HfCuZn(10-10) (space group P-62m), film 11.7 angstroms in thickness by DFT (PBEsol) => surface energy σ 2.4 J/m²
CaLa₂CoO₆ (space group R-3), neutral La vacancy (V_La), supercell of 30 atoms by HSE06 hybrid DFT => electronic DOS in a window of about ±0.4 eV centered on the Fermi energy 0.237 states/eV per atom, spin polarization near the Fermi level -34.60 %, cell spin magnetic moment 5.999 μ_B, max. atomic spin moment m_s 1.966 μ_B